Computed values

* IrTiLiSi [F$\bar{4}$3m], V$_{Li}^{0}$ defect, 64-atom cell, from the pure elements: PET-OMat-S (machine-learned potential) defect formation energy 0.6 eV